Crystal & Symmetry & Theory & Result \\
\hline
AgMg₂Nd & Fm3̄m, #225 & r²SCAN & Im ε_inter at ħω = 3 eV 7.4; Im ε_inter at ħω = 5 eV 8.4 \\
MgLi₃Na₃Cl₈ & R3̄m, #166 & r²SCAN & Cl 3p PDOS per atom integrated over occupied states 5.8; VBM-referenced center of mass of the occupied Cl 3p partial DOS -1.07 eV \\
MnNi₂Se₆ & C2/m, #12 & r²SCAN+rVV10 & EFG Vzz (Ni) 0.75 ×10²¹ V/m²; asymmetry parameter of the electric field gradient at Ni 0.10; magnitude of the Ni quadrupole coupling constant 2.94 MHz; highest NQR transition frequency for Ni 1.47 MHz; EFG Vzz (Mn) 0.96 ×10²¹ V/m²; asymmetry parameter of the electric field gradient at Mn 0.47 \\
RhZnRbF₆ & Imma, #74 & r²SCAN & Rb 4p PDOS per atom integrated over occupied states 6.0; VBM-referenced center of mass of the occupied Rb 4p partial DOS -9.59 eV; Zn 3d PDOS per atom integrated over occupied states 9.9; VBM-referenced center of mass of the occupied Zn 3d partial DOS -4.05 eV; Rh 4d PDOS per atom integrated over occupied states 7.1; VBM-referenced center of mass of the occupied Rh 4d partial DOS -1.92 eV \\